At the r2SCAN level, rhombohedral Ti3ON in R3c shows a volume of 11.1 Å³/atom.

At the r²SCAN+rVV10 level, orthorhombic AgBi3 in Imm2 shows a volume of 28.8 Å³/atom.

According to r2SCAN, monoclinic Tl2Ti2O7 in C2/m has a volume of 14.6 Å³/atom.

According to r2SCAN, Ti4GaAl5 in P4/m has a volume of 15.8 Å³/atom.